At the r²SCAN level, Na2MgC2O6 (R-3, rhombohedral) shows a mean phonon thermal conductivity κph at a temperature of 300 K of 3.435 W/(m K), a κph(300 K) perpendicular to the c axis of 3.721 W/(m K), a c-axis lattice thermal conductivity at 300 K of 2.862 W/(m K) and an isotropic average of the lattice thermal conductivity tensor at 300 K in the absence of isotopic disorder of 3.446 W/(m K). At the PET-OMat-S (machine-learned potential) level, CdCN2 (R-3m, rhombohedral) ((11-20) in-plane biaxial strain of -1.5%) shows a mean phonon thermal conductivity κph at a temperature of 300 K of 4.915 W/(m K), a κph(300 K) perpendicular to the c axis of 4.521 W/(m K), a c-axis lattice thermal conductivity at 300 K of 5.704 W/(m K) and an isotropic average of the lattice thermal conductivity tensor at 300 K in the absence of isotopic disorder of 4.948 W/(m K).